Calculated properties

Within SevenNet-l3i5+D3(BJ) (machine-learned potential), ordered Si0.625Ge0.375O2 (space group P1) is found to have an enthalpy of mixing ΔH_mix from the C2/c end members SiO2 and GeO2 of 8.427 meV/atom.